DFT results

an In vacancy near the interface of Al2O3 on In0.5Ga0.5As(110), 2.6 Å into the In0.5Ga0.5As from interface 2, the lower (110) face of In0.5Ga0.5As against Al2O3, at a site bonded to 4 As
functional: HSE
remark: one site in one model; this method missed its lab check
isotropic As-75 hyperfine coupling of the atom with the most spin (charge state 0): 523.1 MHz